| formula | system | method | remark | result |
|---|---|---|---|---|
| amorphous indium-gallium oxide (1:5 In:Ga) | metal with a share of the trapped electrons at an O vacancy (charge 0) | LAK on r2SCAN geometries | such values missed their lab check; a learned potential made the glass; some sites include a lasting rearrangement of the glass | magnitude of the ⁷¹Ga quadrupole coupling constant C_Q, averaged over 12 sites where the metal is Ga 23.4 MHz; ⁷¹Ga QCC magnitude (C_Q), min. of 12 sites where the metal is Ga 9.6 MHz; largest magnitude of the ⁷¹Ga quadrupole coupling constant C_Q over 12 sites where the metal is Ga 35.6 MHz; 1σ variability of the ⁷¹Ga QCC magnitude (C_Q) among 12 Ga sites 8.2 MHz; size of the quadrupole coupling C_Q of ⁷¹Ga (mean over the 8 sites where it's bonded to 3 O) 24.3 MHz; size of the quadrupole coupling C_Q of ⁷¹Ga (mean over the 4 sites where it's bonded to 4 O) 21.7 MHz |
| a-InGaZnO4 | metal with a share of the trapped electrons at interstitial H (charge -1; with two electrons trapped on metals) | HSE06 on r2SCAN geometries | such values missed their lab check; a learned potential made the glass; some sites may ionize in a larger cell; some sites include a lasting rearrangement of the glass; most sites are probably less stable than at charge +1 | magnitude of the ⁷¹Ga quadrupole coupling constant C_Q, averaged over 18 sites where the metal is Ga 20.6 MHz; ⁷¹Ga QCC magnitude (C_Q), min. of 18 sites where the metal is Ga 7.5 MHz; largest magnitude of the ⁷¹Ga quadrupole coupling constant C_Q over 18 sites where the metal is Ga 36.6 MHz; 1σ variability of the ⁷¹Ga QCC magnitude (C_Q) among 18 Ga sites 6.9 MHz |
| a-InGaZnO (In:Ga:Zn = 1:3:2) | nearest metal to an H on metal at interstitial H (charge -1) | HSE06 on r2SCAN geometries | such values missed their lab check; a learned potential made the glass; some sites include a lasting rearrangement of the glass; most sites probably have a lower form | magnitude of the ⁷¹Ga quadrupole coupling constant C_Q, averaged over 6 sites where the metal is Ga 23.6 MHz; ⁷¹Ga QCC magnitude (C_Q), min. of 6 sites where the metal is Ga 15.5 MHz; largest magnitude of the ⁷¹Ga quadrupole coupling constant C_Q over 6 sites where the metal is Ga 41.3 MHz; 1σ variability of the ⁷¹Ga QCC magnitude (C_Q) among 6 Ga sites 9.5 MHz; size of the quadrupole coupling C_Q of ⁷¹Ga (mean over the 3 sites where it's bonded to 3 O and 1 H) 19.7 MHz; size of the quadrupole coupling C_Q of ⁷¹Ga (mean over the 3 sites where it's bonded to 4 O and 1 H) 27.5 MHz |